DFT results

| Compound | Space group | expt. | Theory | Remark | Result |
|---|---|---|---|---|---|
| ZnFeSiO₄ | Imma | - | r2SCAN+U | - | largest site-resolved magnetic moment 3.49 μ_B; μ0M 0.00 T; energy by which FM order is favored over the best competing order -12 meV per magnetic atom |
| Hf₂GaSb₃ | P4̄m2 | - | r2SCAN | - | net magnetization 0.00 μB/atom |
| PmAg₄Zn₂ | I4/mmm | - | r2SCAN | 4f moments left out | net magnetization 0.00 μB/atom |
| Ta2N | Pnnm | Ta2N (phase not stated): band gap 0 eV (metallic, no gap) | PBE | - | theoretical band gap 0.00 eV |